{"compound": "hydroxylated α-cristobalite SiO₂(101) (single silanols, 4.9 OH/nm²)", "system": "band of the O-H stretch of weakly hydrogen-bonded OH bonded to Si (one mode per cell) at the reacting site before the step O-SiMe3* + ZrCp(NMe2)3 → O-Zr(C5H5)(NMe2)2* + SiMe3(NMe2) (earlier: SiMe3(NMe2) binds at O-H and loses NMe2 as HNMe2), simulation cell of 1.6 nm²", "method": "PBEsol", "remark": "such values missed their lab check in r2SCAN+rVV10", "harmonic frequency [cm^-1]": 3491}